initially bare rutile TiO2(110), after adsorbing 2.6 HBr per nm², 1.15 nm² cell
functional: r2SCAN+rVV10
remark: from a provisional projection; sensitive to the slab's thickness
mean ICOHP of the intact back bonds to Ti before the modification (surface O bonded to 1 H of the added atoms): -6.06 eV
mean ICOHP of the intact back bonds to Ti after the modification (surface O bonded to 1 H of the added atoms): -3.71 eV